First-principles data

silicon (Fd-3m), Si-site V at a full 60° dislocation, Burgers vector 1/2⟨110⟩, line along ⟨110⟩, glide plane (111), core structure: glide set, with a 5/7 ring and its core atoms paired along the line, one defect per 15.4 Å of line
functional: r2SCAN
remark: this method missed its lab check
defect–dislocation binding energy at EF = EV + 0.21 eV, positive for attraction: 1.41 eV
defect–dislocation binding energy at EF = EV + 0.34 eV, positive for attraction: 1.28 eV

freestanding ZrO2 membrane with (011) faces and 8 cation layers, derived from the polar oIII polymorph (Pca2_1), polar along c, both faces bare
functional: r2SCAN on r2SCAN+rVV10 geometries
remark: not checked against measurements
ΔE_bulk of the parent phase relative to the m-phase (P21/c): 50.0 meV per cation

Ir(C2H4)2(acac) adsorbed on Ir(211) precovered with 7.7 CO per nm², 1.82 nm² cell, acac: acetylacetonate
functional: optB88-vdW//rev-vdW-DF2
remark: the same calculation in rev-vdW-DF2 missed its lab check on clean surfaces; it may split as it lands
ΔΔE_ads vs. clean surface (positive = weaker binding): 1.95 eV

aqueous cleavage of the Ge-Ge bond of GeH-Ge at a corner of a ten-atom cage cut from germanium and capped with H, as on a (111) face (a cluster model of germanium) by HF, 1 M etchant, 3 more waters treated explicitly, direct channel with no intermediate adduct, distinct from the lowest-lying path found
functional: r2SCAN-D4/SMD//B3LYP-D4
remark: this method missed its lab check; rough, as a constrained structure stands in for a saddle; ωB97M-V's barriers for Ge and SiGe are far above those from measured etch rates
ΔG‡(25 °C, largest rise from reactants or any earlier minimum): 178.6 kJ mol⁻¹

Si vacancy near the SiO2/Si0.5Ge0.5(001) interface (Si0.5Ge0.5 strained to Si), 0.9 Å into the Si0.5Ge0.5 from interface 1, at a site bonded to 1 Ge + 2 O + 1 Si
functional: HISS
remark: one site in one model; the defect moves or rebonds away from this site; not converged with the cell's size; the same calculation in HSE06 missed its lab check
ε(0/-1) − E_VBM, Si0.5Ge0.5: 0.78 eV

clean (110) surface of InP, surface P atom (bonded to 3 In, and to Hf of the adsorbate; 0.1 Å below the adsorbate-free surface's top heavy atom) beside intact adsorbed Hf(NMe2)4, adsorbate coverage of 0.68 per nm²
functional: r2SCAN+rVV10
smallest bond length d(P–In): 2.52 Å
largest bonded P–In distance: 2.55 Å
bond length between surface P and adsorbate Hf: 2.84 Å

(0001) surface of β-Si3N4 bearing 6.0 NH2 and 6.0 NH per square nanometer, band of the antisymmetric N-H stretch of weakly hydrogen-bonded NH2 bonded to Hf and Si (one mode per cell) at the reacting site before the step N-H* + N-HfCl3* → (N)2HfCl2* + HCl (earlier: HfCl4 binds at N-H and loses Cl as HCl), 1.5 nm² supercell
functional: PBEsol
remark: not checked against measurements; rough, from few k-points
infrared band strength per cell, summed over the two in-plane axes: 140 km/mol

dimerized Ge(100)-(2×1) with one terminal Ge-H bond per dimer atom, etch step (*Ge)2(*GeH)Ge(CH3) + HF(g) → (*Ge)2GeF(CH3) + *GeH2 (HF breaking the Ge-Ge dimer bond), 1.28 nm² supercell
functional: r2SCAN+rVV10
length of the new germanium–fluorine bond in the reaction product: 1.78 Å
length of the new germanium–hydrogen bond in the reaction product: 1.52 Å

P* on Si-terminated ZrSi2(021), axes c < a < b, 1.6×10¹⁴ P atoms/cm², most stable site
functional: rev-vdW-DF2
h_P above the clean-surface top atomic plane: 0.89 Å
shortest P–Si distance: 2.23 Å
P Bader charge: -1.12 e

transition state of the gas-phase ligand exchange Pt(CH3)3Cp + SiH3N(CH3)2 → Pt(N(CH3)2)(CH3)2Cp + SiH3CH3, on the singlet potential energy surface
functional: ωB97X-D3(BJ)
bond-breaking Pt···C distance: 2.31 Å
Mayer bond order of the breaking Pt–C bond: 0.36
bond-breaking Si···N distance: 1.95 Å
Mayer bond order of the breaking Si–N bond: 0.62
forming Pt–N bond length: 2.12 Å
Mayer bond order of the forming Pt-N bond: 0.39

reaction Ni(Me-amd)2* → Ni(CH3NC(CH3)NCH2)(Me-amd)* + H* on Al/Ni-terminated NiAl(110) precovered with 12.2 Al per nm², 1.64 nm² cell, Me-amd: N,N'-dimethylacetamidinate
functional: r2SCAN+rVV10//rev-vdW-DF2
remark: the same calculation in rev-vdW-DF2 missed its lab check on clean surfaces' barriers; the surface itself rearranges; the clean surface was searched harder than the layer; it binds differently on the clean surface
ETS(covered) − ETS(clean), both relative to the gas phase: -0.64 eV

OH-containing amorphous SiO2 (OH/Si molar ratio 1/6, cell composition Si36O75H6), reaction Si-O + H2S → Si-SH + H-O of one molecule with one Si-O bond, one bond chosen as representative, 1.61 Å long, coordination 4 O at the attacked Si and 2 Si at the leaving O, angle at that O 150°
functional: rev-vdW-DF2 on r2SCAN+rVV10 geometries
remark: the same calculation in r2SCAN+rVV10 missed its lab check on reaction energies; the glass is a bond-switching model
reaction energy ΔE referenced to the isolated molecule and the bare glass, negative if favorable: 1.57 eV

bare Al(111) substrate, ordered monolayer of the thiol C6H5F9S (R-SH → RS* + ½ H2, R = 1H,1H,2H,2H-perfluorohexyl)
functional: rev-vdW-DF2
remark: this kind of calculation missed its lab check
surface coverage that minimizes the energy per molecule (out of 2.42, 2.9 and 3.63): 3.63 molecules/nm²

β-gallium oxide (C2/m), Be–Ti defect pair (Be_Ga–Ti_Ga), charge +1, spin 1/2, on the Ga site with 4 O at a mean 1.84 Å and the Ga site with 6 O at a mean 2.00 Å, about Cs symmetry, nucleus: Ti with 6 O at 1.87 to 2.10 Å, part of the defect, 3.51 Å from the atom with the most spin
functional: r2SCAN on HSE06 geometries
Voronoi atomic spin population ρ: -0.002 electrons

gas-phase silylation Ni(tmeda)Cl2 + SiH4 → Ni(tmeda)(SiH3)Cl + HCl, tmeda: tetramethylethylenediamine
functional: transition-state theory with Eckart tunneling on PBE0-D3(BJ)//ωB97X-D3(BJ)
remark: not checked against measurements; needs a change of spin, so may be far slower
log10 of the high-pressure rate constant k∞ (cm³ molecule⁻¹ s⁻¹) on the triplet potential energy surface at T = 100 °C: -32.3
log10 of the high-pressure rate constant k∞ (cm³ molecule⁻¹ s⁻¹) on the triplet potential energy surface at T = 200 °C: -28.3
log10 of the high-pressure rate constant k∞ (cm³ molecule⁻¹ s⁻¹) on the triplet potential energy surface at T = 300 °C: -25.6
log10 of the high-pressure rate constant k∞ (cm³ molecule⁻¹ s⁻¹) on the triplet potential energy surface at T = 400 °C: -23.7

aminated monoclinic HfO2(001), with 3.8 bridging NH2 and 3.8 bridging OH per nm², surface Hf atom (bonded to 5 O and N, and to O of the adsorbate; 1.2 Å below the adsorbate-free surface's top heavy atom) beside intact adsorbed CO2, coverage 0.95 per nm²
functional: HSE06 ΔSCF on r2SCAN+rVV10 geometries
remark: its lab check passed, but had no case like this; the surface is metastable, as it has a lower form; at best metastable, as a reacted form is lower; less sure for a transition metal in a compound
XPS chemical shift of Hf 4f7/2 from the substrate component: 0.08 eV

excess Co atom in non-crystalline Ge2As3Se5, total cell charge 0, mean over cells of the lowest-energy site
functional: PBEsol on r2SCAN geometries
remark: not checked against measurements; a learned potential made the glass; the guest binds to a flaw of the glass in some cells; the glass settled further in some cells
solution energy with bulk cobalt as the reference state: 0.25 eV
formation energy with μ_Co set to the energy of an isolated Co atom: -5.57 eV

germanium vacancy (V_Ge) in the vicinity of the Ge(001)-GeO2 interface, site with 4 bonded Ge neighbours, 5.1 Å into Ge from interface 1
functional: HSE06
remark: one site in one model
total spin magnetization in charge state +1: 1 μ_B
shortest Ge-Ge distance across the vacancy in charge state +1: 3.05 Å
largest atomic Hirshfeld spin population, on Ge, charge state +1: 0.36 μ_B

amorphous mixed oxide of indium, gallium and zinc in the atomic proportions 1:1:2, O atom (bonded to 1 In, 1 Ga and 1 Zn; to 1 In, 1 Ga and 2 Zn without the defect; 3.56 Å from the defect) at an O vacancy (charge +2; the missing O was bonded to 1 Ga and 3 Zn; nearest metals Zn at 2.1 Å, Zn at 2.3 Å, Ga at 2.9 Å, Zn at 2.9 Å and Zn at 3.4 Å)
functional: r2SCAN
remark: such values missed their lab check; a learned potential made the glass
¹⁷O quadrupole coupling C_Q (eQV_zz/h): 6.17 MHz
quadrupolar asymmetry parameter ηQ: 0.29

amorphous indium-zinc oxide (1:5 In:Zn), Zn atom (bonded to 4 O; 3.70 Å from the defect) (the lower in coupling of 2 such) at an O vacancy with one H 2.3 Å away (charge -1; as H on metal; the missing O was bonded to 1 In and 4 Zn; the metals nearest to the vacant site are Zn at 1.5 Å, Zn at 1.7 Å, Zn at 2.0 Å, Zn at 2.4 Å and In at 2.4 Å)
functional: LAK on r2SCAN geometries
remark: such values missed their lab check; a learned potential made the glass; it may ionize in a larger cell; metals trap two of the electrons, and in HSE06 such forms are almost never as stable as charge +1
⁶⁷Zn quadrupole coupling constant (C_Q): -22.5 MHz

amorphous mixed oxide of indium, gallium and zinc in the atomic proportions 1:4:1, O atom (neighbours Ga at 1.81 Å (which has 4 O), Ga at 1.92 Å (5 O), Ga at 1.97 Å (5 O)), pristine structure from quench run 8, 1 eV line broadening, absolute energy scale set by the measured peak of ZnO
functional: r2SCAN with half a core hole
remark: such values missed their lab check; a learned potential made the glass
photon energy at which the O K-edge absorption cross section first reaches 0.25 Mb: 532.46 eV
E_centroid (O K-edge XAS, 528–548 eV): 539.09 eV
O K-edge XAS peak position (1st of 3 peaks): 535.0 eV
hν at the 2nd of 3 O K-edge absorption maxima: 539.2 eV
energy of the 3rd of 3 absorption maxima at the oxygen K edge: 542.7 eV

the intermediate in the aqueous cleavage of the Ge-Si bond of GeH2(OH)-SiH3 (a cluster model of SiGe) by water (helped by NH3), 3 further explicit waters, etchant at 1 mol/L, direct path with no adduct; at this point: with the bond broken and a new group on the center
functional: ωB97M-V/SMD//B3LYP-D4
charge of the central Ge in Knizia's intrinsic atomic orbital scheme: 1.17 e
net atomic charge of the leaving Si from IAO population analysis: -0.29 e

first intermediate in the aqueous cleavage of the Si-N bond of SiF3-N(CH3)2 (a cluster model of SiCN) by water, 3 further explicit waters, in pure water, associative path; at this point: adduct
functional: ωB97M-V/SMD//B3LYP-D4
WBI of the Si–N bond to the leaving group: 0.73
charge of the central Si in Knizia's intrinsic atomic orbital scheme: 1.97 e
net atomic charge of the leaving N from IAO population analysis: -0.71 e
Wiberg bond index (WBI) for the new Si-O bond: 0.54

partially F-terminated AlN(0001) (three F to every four top Al atoms), C atom (bonded to N and Al of the surface) of reacted CF2 (split into C (on Al and N) and 2 × F (on Al)), adsorbate coverage of 1.00 per nm²
functional: r2SCAN on r2SCAN+rVV10 geometries
remark: the slab has an unscreened polarization field; other products may be lower; less sure, as electrons probably drifted into a level that the hole pulls down
net Bader charge of the core-ionized carbon atom, core-hole charge included: -0.02 e
increase in the adsorbate's Bader electron population with the core hole (an overestimate of the charge transfer): 1.69